An O atom (bonded to 2 In and 1 Zn; 3.75 Å from the defect) at interstitial H (charge -1; as a hydroxyl; nearest metals In at 2.6 Å, In at 2.7 Å, Ga at 2.8 Å, In at 2.8 Å and In at 3.0 Å) in amorphous InGaZnO4 generated with a cooling rate of 270 K/ps was studied in LAK on r²SCAN geometries (remark: such values missed their lab check; a learned potential made the glass; metals trap two of the electrons, and in HSE06 such forms are almost never as stable as charge +1; includes a lasting rearrangement of the glass), where its nuclear quadrupole coupling constant C_Q of ¹⁷O equals 4.17 MHz.